Simulation summary

crystal & space group & method & result \\
\hline
triclinic Sr2FeSbO6 & P-1, no. 2 & r2SCAN+U & average partial charge on strontium by Bader partitioning 1.63 e; average partial charge on iron by Bader partitioning 1.97 e; average partial charge on antimony by Bader partitioning 3.05 e; average partial charge on oxygen by Bader partitioning -1.38 e \\
tetragonal La2YAl2 & P4/mbm, no. 127 & r2SCAN & ε2 at 3 eV excluding the intraband (Drude) term 6.7; ε2 at 5 eV excluding the intraband (Drude) term 6.6 \\
tetragonal VPt12Ga3 & P4/mmm, no. 123 & r2SCAN & partial DOS of V 3d states at EF per eV and V atom 0.94; partial DOS of Pt 5d states at EF per eV and Pt atom 0.73; partial DOS of Ga 4s states at EF per eV and Ga atom 0.046; partial DOS of Ga 4p states at EF per eV and Ga atom 0.080 \\
tetragonal CaAg6Sn2 & P4/mmm, no. 123 & r2SCAN & density of states at the Fermi level 0.27 per eV per atom \\
Sc6WTe2 & P-62m & r2SCAN & average Bader volume per Sc atom 13.9 Å³; average Bader volume per W atom 45.5 Å³; average Bader volume per Te atom 38.9 Å³ \\
Mg4Pd2Au3 & C2/m & r2SCAN & average partial charge on magnesium by Bader partitioning 1.60 e; average partial charge on palladium by Bader partitioning -1.12 e; average partial charge on gold by Bader partitioning -1.39 e \\
orthorhombic CeYTe6 & Amm2, no. 38 & r2SCAN+rVV10 & degree of transport spin polarisation -23 % \\
CuRhF6 & R-3 & r2SCAN & CBM effective mass 2.30 m_e \\